DFT results

Compound, Space group, System, Functional, Remark, Result
cubic yttria, -, "Cl-on-O substitution, charge 0, spin 1/2, about C1 symmetry, nucleus: Y with 6 O at 2.27 to 2.34 Å, 3.62 Å from the atom with the most spin", PBEsol on HSE06 geometries, -, net spin within the atom's Voronoi cell 0.110 electrons
4H-silicon carbide, "P63mc, no. 186", "Ge-on-Si substitution paired with an Al-on-Si substitution, 4H polytype, charge 0, spin 1/2, on the hexagonal site of Si and the hexagonal site of Si, about C1 symmetry, nucleus: Si with 4 C at 1.88 to 1.89 Å, 7.88 Å from the atom with the most spin", DD-PBE0 on HSE06 geometries, probably depends on the cell's size, net spin within the atom's Voronoi cell 0.006 electrons
diamond cubic silicon, "Fd-3m, no. 227", "substitutional S atom paired with a substitutional Pt atom, charge -1, spin 1/2, about Cs symmetry, nucleus: Pt with 4 Si at 2.35 to 2.79 Å and 1 S at 2.40 Å, part of the defect and with the most spin", HSE06, this charge is never the stable one, net spin within the atom's Voronoi cell 0.242 electrons; integrated s spin density inside the atomic PAW sphere -0.001 electrons; p-projected spin magnetization within the atom's PAW sphere 0.026 electrons; Nd↑ − Nd↓ in the atom's PAW sphere 0.074 electrons
monoclinic hafnia, -, "W-on-Hf substitution paired with an Al-on-Hf substitution, charge -1, spin 1, about C1 symmetry, nucleus: Hf with 7 O at 2.03 to 2.27 Å, 3.3 Å from the atom with the most spin", HSE06, -, net spin within the atom's Voronoi cell 0.003 electrons; Nd↑ − Nd↓ in the atom's PAW sphere 0.002 electrons